Simulation summary

| crystal | symmetry | case | method | remark | result |
|---|---|---|---|---|---|
| diamond (carbon) | - | substitutional mercury atom (HgC), net spin 1 μB at charge -1 and 0 μB at charge -2 | HSE06 hybrid DFT | - | (2−/−) thermodynamic transition level above the valence band edge 3.76 eV; (2−/−) thermodynamic transition level below the conduction band edge 1.54 eV |
| regular O site near the interface between amorphous InGa3Zn2O8 and amorphous HfO2 on top of it | - | 1.0 Å into the amorphous HfO2 from interface 1, total charge +1, reaction: O-H → H on another O, sought towards the channel's middle | HISS | one path at one site in one model; not checked against measurements | activation barrier in the forward direction 0.24 eV; reverse activation energy 0.44 eV; reaction energy (negative = exothermic) -0.20 eV |
| HfZrO4 | Pc | Si on Hf's site next to interstitial H, polar orthorhombic phase, Hf and Zr in alternate (001) planes, charge +1, atom: Si with 6 O at 1.77 to 1.88 Å, part of the defect | r2SCAN meta-GGA | - | Si Bader charge q (ground state) 3.20 e |
| amorphous Si3N4 surface with 4.3 NH2 nm⁻² and 4.3 NH nm⁻² | - | reaction N-H* + HfCl4 → N-HfCl3* + HCl at a full inhibitor layer of butyltrihydroxysilane (bound by Si(nBu)(OH)3 + NH2* → SiC4H11O3* + NH3; 3.4 per nm²), 1.16 nm² cell | optB88-vdW//r2SCAN+rVV10 | not checked against measurements; its edge-sharing tetrahedra may be unusually reactive; one patch of a glass that a learned potential made; the slab has a lower form | ΔE_r for forming the adsorbed products from the non-interacting reactants 0.99 eV |
| Ge(SiH3)2F–H molecule in an aqueous medium | - | before any attack on the bond shown by the dash | B3LYP-D4/C-PCM | - | Ge-H bond distance (bond to the leaving group) 1.543 angstrom |
| oxygen interstitial in a-InGaZnO4 | - | at a site where it rests at charge 0 as a peroxide ion, with O bonded to Zn at 1.97 Å, Zn at 2.02 Å, In at 2.52 Å, and O bonded to Ga at 1.92 Å, In at 2.23 Å, Fermi level at the conduction band minimum, against ½O2 | HSE06 (relaxed in HSE06) | a learned potential made the glass; not checked against measurements, and a related check on crystals missed; one site in one model | charged-state formation energy (q = 0) 0.91 eV; charged-state formation energy (q = -2) -0.74 eV |
| neutral aqueous hydrolysis of the Si–O linkage in a Si(NH2)3-OSiH3 cluster representing silicon oxynitride | - | 3 further explicit waters, in pure water, a second alternative to the lowest path found, associative path | r2SCAN-D4/SMD//B3LYP-D4 | this method missed its lab check | activation free energy at 25 °C (largest rise from the reactants or any earlier minimum) 83.5 kJ/mol |
| Al on Si's site near the interface of nitrided SiO2 on the polar faces of 4H-SiC | - | 3.1 Å into the 4H-SiC from interface 1, the Si face, (0001), of 4H-SiC against nitrided SiO2 | HISS | one site in one model; shallow levels aren't counted | stable charge state q at E_F = E_V (4H-SiC) 0.00 e; defect charge state with the Fermi level at the conduction band edge of 4H-SiC -1 e |